{"formula": "cubic carbon", "sg": "Fd-3m", "case": "interstitial Ti atom (Ti_i), neutral, 1e20 defects/cm³, 300 K, relaxation-time approximation", "xc": "r2SCAN + T-matrix and Boltzmann transport", "remark": "this method missed its lab check", "phonon frequency (below which 50% of the heat is carried) [THz]": 4.4, "phonon mean free path (below which 50% of the heat is carried) [nm]": 2000}